## monocation [Pb(NH₂OH)(OH)(H₂O)₂]⁺ in water solution, seesaw, singlet, ligand bound by 1 amine N, protonated at O on N; ligand, in any protonation state: hydroxylamine
B3LYP-D4/C-PCM with 12 explicit outer waters results
average Pb–N(amine) bond length: 2.565 angstrom
mean bond length ⟨Pb–OH⟩: 2.294 angstrom
mean lead–oxygen distance for inner-sphere water ligands: 2.603 angstrom
number of solute–outer water hydrogen bonds with the solute as donor: 6
hydrogen-bond number N_HB (donor: outer waters, acceptor: solute): 4